First-principles data

Compound	Space group	Case	Functional	Remark	Result	expt.
BiLa4As2Se	P2/m, monoclinic	Sb dopant on a Bi site, site fraction 1/4	DFT (r2SCAN)	-	DOS within ~0.4 eV of E_F 0.313 states/eV per atom	-
lithium niobate-type TiMgO3	-	-	hybrid DFT (HSE06)	-	calculated widest band gap in the vicinity of the Fermi level 5.043 eV; calculated ε(lowest unoccupied) − ε(highest occupied) 5.043 eV	TiMgO3 (geikielite, R-3): band gap = 3.7 eV
Ni3Nb	-	slab cut parallel to the (001) plane, about 14 Å thick, with antimony in place of the outermost niobium	DFT-PBEsol	-	workfunction 4.53 eV	-
AuNb8(100)	I4/mmm, tetragonal	14.5 Å thick layer	DFT-PBEsol	-	surface formation energy 3.04 J/m²	-
BiAsS3	Pnma, orthorhombic	-	hybrid DFT (HSE06)	doubtful: it includes the strain energy of another functional's geometry	formation enthalpy -0.15 eV/atom	-
ZrHf5N6	Cm, monoclinic	neutral interstitial C atom, 36-site supercell	HSE12s	-	DOS within ~0.4 eV of E_F 0.197 states/eV per atom	-
Ga2In3ScN6	P3m1, trigonal	neutral antisite Sc on the Ga sublattice (site 1 of 2), supercell size: 36 atoms, reference: pure elements	DFT (LDA)	doubtful: it includes the strain energy of another functional's geometry	energy of formation -2.77 eV	-
La2Pt4SnSi3	C222	Ge substituting for Si (5-fold site), 1 in 9	MS-PBEl	doubtful: it includes the strain energy of another functional's geometry	substitution energy E_sub 0.11 eV	-
Al2Ga4InN7	Cm, monoclinic	neutral antisite Ga on the Al sublattice (site 1 of 2), supercell size: 42 atoms, reference: pure elements	PET-OMat-S (machine-learned potential)	-	energy of formation 1.76 eV	-
Al3Ga2Zr	C2/c, monoclinic	-	hybrid DFT (HSE06)	-	DOS within ~0.4 eV of E_F 0.275 states/eV per atom	-
rocksalt TiC	-	Ca dopant on a Ti site, site fraction 1/16	DFT (r2SCAN)	-	substitution energy E_sub 5.75 eV	-
InCu2O4	I41/a, tetragonal	neutral interstitial He atom, supercell size: 28 atoms, reference: pure elements	DFT (r2SCAN)	-	energy of formation 2.68 eV	-